Computed values

At the r²SCAN level, rhombohedral Bi2Po2Te in R-3m, No. 166 (temperature: 300, doping: 20) shows a complexity factor N_v*K* at an electron doping level of 10²⁰ cm⁻³ and T = 300 K of 7.7, an n-type PF_best/PF_worst at room temperature and the optimal doping for the best axis of 3.6, a Fermi surface complexity factor at room temperature for a hole concentration of 10²⁰ cm⁻³ of 21.5, a peak σS² along the most favourable axis relative to σS² along the least favourable axis at equal p-type doping (300 K) of 1.6 and a two-signed Seebeck coefficient at room temperature of -10 μV K⁻¹.